[DFT (r2SCAN)] diffusion of boron atoms along the Σ9 coincidence-site-lattice symmetric tilt boundary (221)[11̄0] in fcc iridium (remark: this method missed its lab check): diffusion activation energy along [11̄0], including any defect formation = 0.31 eV, diffusion activation energy along [114̄], including any defect formation = 3.35 eV, activation energy in the easiest direction minus the bulk value = -2.09 eV, difference between grain-boundary and bulk activation energies plus segregation energy (lowest-barrier direction) = -3.83 eV
[DFT (r2SCAN)] Zn diffusion in bulk fcc Rh (remark: this method missed its lab check): activation energy for diffusion (including any defect formation energy) = 3.48 eV
[DFT (PBEsol)] S diffusion along the Σ13 (431)[-111] symmetric tilt grain boundary in fcc Cu (remark: the same calculation in r2SCAN missed its lab check): diffusion activation energy along [25̄7], including any defect formation = 1.40 eV
[DFT (PBEsol)] W GB diffusion, Σ13 (431)[1̄11] symmetric tilt boundary in bcc Mo (remark: the same calculation in r2SCAN missed its lab check): diffusion activation energy along [1̄11], including any defect formation = 2.87 eV, diffusion activation energy along [25̄7], including any defect formation = 2.87 eV, activation energy in the easiest direction minus the bulk value = -1.60 eV, difference between grain-boundary and bulk activation energies plus segregation energy (lowest-barrier direction) = -1.59 eV